First-principles data

Q: What does r²SCAN with HSE06 band edges give for a ruthenium-site vacancy (V_Ru) in RuAsSe (P2_1, monoclinic) (site 2a at 0.22 0.5 0.96) (remark: further charges may be stable)?
A: The zero-phonon line (ZPL) for electron capture at q = 0 is 0.86 eV, the relaxation energy for electron capture in charge state 0 is 0.11 eV, the mean energy of the phonons coupled to electron capture by a center of charge 0 is 22 meV, the lower-bound Huang-Rhys factor for capture of an electron by the defect with charge 0 is 4.8, the classical nonradiative multiphonon (NMP) barrier for electron capture in charge state 0 is 1.35 eV and the photoluminescence peak energy for radiative recombination of a conduction-band electron with the defect in charge state 0 is 0.76 eV.